Cd₃ZnSSe₃ in Cm
functional: DFT (PBEsol)
min. Zn–1NN distance: 2.424 Å
longest Zn–X distance (X = first-shell neighbor): 2.473 Å

ordered Mg₀.₅Zn₀.₅O in Cm
functional: DFT (PBEsol)
min. Zn–1NN distance: 1.959 Å
longest Zn–X distance (X = first-shell neighbor): 1.992 Å

ordered Mg₀.₄Zn₀.₆O in Cm
functional: DFT-LDA
min. Zn–1NN distance: 1.947 Å
longest Zn–X distance (X = first-shell neighbor): 1.960 Å

ordered Cd₀.₂₅Zn₀.₇₅O in Cm
functional: DFT (PBEsol)
min. Zn–1NN distance: 1.945 Å
longest Zn–X distance (X = first-shell neighbor): 2.022 Å

magnesium cadmium zinc oxide MgCd₃Zn₂O₆ in Cm
functional: DFT (PBE)
min. Zn–1NN distance: 1.976 Å
longest Zn–X distance (X = first-shell neighbor): 2.035 Å

palladium nickel zinc antimonide PdNi₂ZnSb₄ in P2/m
functional: DFT (PBE)
min. Zn–1NN distance: 2.659 Å
longest Zn–X distance (X = first-shell neighbor): 2.877 Å

zinc metastannate (ZnSnO₃) in C2/m
functional: DFT (PBE)
min. Zn–1NN distance: 1.939 Å
longest Zn–X distance (X = first-shell neighbor): 2.056 Å

Cu₇Zn intermetallic in P2/m
functional: DFT (PBEsol)
min. Zn–1NN distance: 2.538 Å
longest Zn–X distance (X = first-shell neighbor): 2.559 Å